Calculated properties

rhombohedral yttrium monoaluminate (YAlO3) (space group R-3c) by r²SCAN -> electron effective mass 1.02 m_e
trigonal PbZn5Se3Te3 (space group P3m1) by GGA-PBEsol -> E_form -0.4 eV/atom